DFT results

The (110) face of AuSn [P4/mmm, tetragonal] (14.6 Å film) was studied in GGA-PBEsol, where its density of states within about 0.2 eV of the Fermi energy equals 0.418 states/eV per atom.
CuSiO3 [Pmma] was studied in mBEEF (remark: not the ground state), where its maximum spin magnetic moment on a single atom equals 0.716 μB.